First-principles data

Crystal & System & Method & Result \\
\hline
m-ZrO$_2$($\bar{1}$11), clean surface & ligand transfer O* + NbCl5 → O-NbCl4* + Cl*, which hands Cl to a top Zr atom (originally bonded to 6 O), 1.33 nm² surface cell & r²SCAN+rVV10 & Cl-Zr distance at the transition state (a bond that the reaction forms) 2.47 Å; Nb-O distance at the transition state (a bond that the reaction forms) 1.81 Å; Nb-Cl distance at the transition state (a bond that the reaction breaks) 3.36 Å; lower bound on the transition state's imaginary frequency 74 cm-1 \\
(100) face of β-ZrF$_4$ & ligand transfer F* + SiCl(CH3)3 → Cl* + SiF(CH3)3, which hands Cl to a top Zr atom (originally bonded to 6 F), 1.54 nm² surface cell & r²SCAN+rVV10 & Cl-Zr distance at the transition state (a bond that the reaction forms) 2.49 Å; Si-F distance at the transition state (a bond that the reaction forms) 2.14 Å; Si-Cl distance at the transition state (a bond that the reaction breaks) 2.61 Å; F-Zr distance at the transition state (a bond that the reaction breaks) 2.03 Å; lower bound on the transition state's imaginary frequency 179 cm-1 \\